Calculated properties

| crystal | space group | method | net spin moment [μ_B/atom] |
|---|---|---|---|
| trigonal Ni2GaGe2 | P3m1, No. 156 | r2SCAN meta-GGA | 0.0 |
| rhombohedral ordered Ge0.125Si0.875 | R3m, No. 160 | r2SCAN meta-GGA | 0.0 |